Simulation summary

According to DFT (r2SCAN), tetragonal TbNiBC in #129 has a formation energy of -0.61 eV atom⁻¹.

According to DFT (r2SCAN), Cs2ZrGe2O7 in C2/c has a Zr quadrupolar coupling magnitude of 19.0 MHz, a highest pure quadrupole resonance frequency of zirconium of 5.58 MHz, an EFG tensor eigenvalue V_zz for Ge of 7.44 ×10²¹ V/m², an asymmetry parameter of the electric field gradient at Ge of 0.07, a Ge quadrupolar coupling magnitude of 35.2 MHz and a highest pure quadrupole resonance frequency of germanium of 5.87 MHz.

According to DFT (r2SCAN), monoclinic lanthanum platinum phosphide La₃Pt₂P₄ in #12 has an average imaginary part of the interband relative permittivity (800–2500 nm) of 25.

According to DFT (r2SCAN), hexagonal SrIn₃ intermetallic in #194 has an In quadrupolar coupling magnitude of 46.5 MHz and a highest pure quadrupole resonance frequency of indium of 7.49 MHz.

According to DFT (r2SCAN), hexagonal zirconium antimonide Zr₂Sb in #189 has a volume-specific absorption cross-section σ_abs/V of a small sphere in H₂O (400–700 nm) of 18 μm²/μm³ and a volume-specific absorption cross-section σ_abs/V of a small sphere in H₂O (700–1350 nm) of 3.5 μm²/μm³.

At the DFT (r2SCAN) level, monoclinic Ta₈W₂Ru intermetallic in #12 shows a volume-specific absorption cross-section σ_abs/V of a small sphere in H₂O (400–700 nm) of 12 μm²/μm³ and a volume-specific absorption cross-section σ_abs/V of a small sphere in H₂O (700–1350 nm) of 4.2 μm²/μm³.

At the DFT (r2SCAN) level, tetragonal Ta₂WBe₂ intermetallic in #127 shows an imaginary part of the dielectric constant due to interband transitions at 0.5 eV of 47, an imaginary part of the dielectric constant due to interband transitions at 0.75 eV of 40, an imaginary part of the dielectric constant due to interband transitions at 1 eV of 33, an imaginary part of the dielectric constant due to interband transitions at 1.25 eV of 26, an imaginary part of the dielectric constant due to interband transitions at 1.5 eV of 24 and an imaginary part of the dielectric constant due to interband transitions at 2 eV of 17.

At the r2SCAN+rVV10 level, orthorhombic barium yttrium scandium sulfide Ba₂YScS₅ in #36 shows a closest Sc–S contact distance of 2.41 Å, a closest Y–S contact distance of 2.74 Å and a closest Ba–S contact distance of 3.04 Å.

At the r2SCAN+rVV10 shifted to the HSE06 gap level, tetragonal Sr₄GeS₅ in #79 shows a direct optical absorption onset E_onset at 1 μm⁻¹ of 3.66 eV, a computed optical absorption onset relative to E_g of 0.49 eV, a direct optical absorption onset E_onset at 10 μm⁻¹ of 3.70 eV, a direct absorption coefficient at 589 nm of 0.00 per μm and an ideal solar cell efficiency η (thickness L = 0.5 μm, direct absorption) of 0.7 %.

At the DFT (r2SCAN) level, Y3Ga4 in Cmcm shows an yttrium 4d density of states at the Fermi energy per eV per yttrium atom of 0.73, a gallium 4s density of states at the Fermi energy per eV per gallium atom of 0.022 and a gallium 4p density of states at the Fermi energy per eV per gallium atom of 0.26.

According to DFT (r2SCAN), triclinic SrCa₃Rh intermetallic in #2 has a closest Ca–Rh contact distance of 2.80 Å and a closest Sr–Rh contact distance of 2.98 Å.

At the DFT (r2SCAN) level, tetragonal zirconium nickel rhodium boride Zr₂Ni₂Rh₄B in #139 shows a Ni magnetic moment of 0.15 μB and a Rh magnetic moment of 0.05 μB.

At the r2SCAN+rVV10 shifted to the HSE06 gap level, C12H26Cl2N6O12Pd in P-1 shows a direct optical absorption onset E_onset at 1 μm⁻¹ of 4.92 eV, a computed optical absorption onset relative to E_g of 0.92 eV, a direct optical absorption onset E_onset at 10 μm⁻¹ of 6.57 eV, a direct absorption coefficient at 589 nm of 0.00 per μm and an ideal solar cell efficiency η (thickness L = 0.5 μm, direct absorption) of 0.0 %.

At the DFT (r2SCAN) level, tetragonal Rh₂VAl intermetallic in #123 shows an EFG tensor eigenvalue V_zz for Rh of 3.60 ×10²¹ V/m², an asymmetry parameter of the electric field gradient at Rh of 0.06, an EFG tensor eigenvalue V_zz for V of 0.77 ×10²¹ V/m², an asymmetry parameter of the electric field gradient at V of 0.14, a V quadrupolar coupling magnitude of 0.967 MHz and a highest pure quadrupole resonance frequency of vanadium of 0.207 MHz.

At the DFT (r2SCAN) level, tetragonal La₂CrPdAs₂O₂ in #115 shows an oxygen 2p density of states at the Fermi energy per eV per oxygen atom of 0.024.

At the DFT (r2SCAN) level, tetragonal strontium indium germanide Sr₅InGe₂ in #140 shows a n(In 5s) per atom summed over filled states of 1.7, a barycentre of the filled part of the In 5s band referenced to the Fermi energy of -4.99 eV, a n(In 5p) per atom summed over filled states of 3.4, a barycentre of the filled part of the In 5p band referenced to the Fermi energy of -0.77 eV, a n(Ge 4s) per atom summed over filled states of 1.7 and a barycentre of the filled part of the Ge 4s band referenced to the Fermi energy of -7.60 eV.

According to DFT (r2SCAN), orthorhombic Mg₂Au₅Ga intermetallic in #55 has a density of states at the Fermi level of 0.25 per eV per atom.

At the hybrid DFT (HSE06) level, hexagonal strontium tin germanide SrSnGe in #194 shows a computed electronic band gap E_g with SOC included of 0.00 eV.

At the DFT (r2SCAN) level, trigonal CrMnFe intermetallic in #164 shows a ⟨V_Bader⟩(Cr) of 12.4 Å3, a ⟨V_Bader⟩(Mn) of 12.5 Å3 and a ⟨V_Bader⟩(Fe) of 12.9 Å3.

At the DFT (r2SCAN) level, orthorhombic Ti₄Nb₄Pt intermetallic in #69 shows a nearest-neighbour spacing d(Nb–Nb) of 2.74 Å, a closest Ti–Pt contact distance of 2.75 Å and a closest Ti–Nb contact distance of 2.79 Å.

At the DFT (r2SCAN) level, L12 Pt₃Sn shows an imaginary part of the dielectric constant due to interband transitions at 3 eV of 18 and an imaginary part of the dielectric constant due to interband transitions at 5 eV of 9.1.

According to r2SCAN+rVV10, orthorhombic La₂SnBi₅ intermetallic in #65 has an ε′(633 nm) of -14 and an imaginary permittivity ε″ at 633 nm of 24.

According to DFT (r2SCAN), full-Heusler Co2ZrGa in Fm-3m has a total magnetic moment per atom of 0.00 μB/atom.

At the DFT (r2SCAN) level, orthorhombic erbium osmium boride ErOsB₄ in #55 shows a n(Er 5d) per atom summed over filled states of 2.1, a barycentre of the filled part of the Er 5d band referenced to the Fermi energy of -4.68 eV, a n(Os 5d) per atom summed over filled states of 6.7, a barycentre of the filled part of the Os 5d band referenced to the Fermi energy of -3.80 eV, a n(B 2p) per atom summed over filled states of 2.5 and a barycentre of the filled part of the B 2p band referenced to the Fermi energy of -5.30 eV.